{"formula": "[Fe(C4H5O6)(H2O)4]²⁺ complex in water", "case": "octahedral, sextet, ligand bound by 1 alcohol OH and 1 carboxyl O, protonated at alcohol O, carboxyl O and coordinated alcohol O; ligand, in any protonation state: L-tartrate", "xc": "B3LYP-D4/C-PCM with no outer waters", "r(Fe–O_carboxyl) [angstrom]": 1.922, "bond length from Fe to the ligand's alcohol OH [Å]": 2.112, "shortest Fe–OH2 bond length [angstrom]": 2.035, "maximum Fe–O distance to coordinated water [angstrom]": 2.068}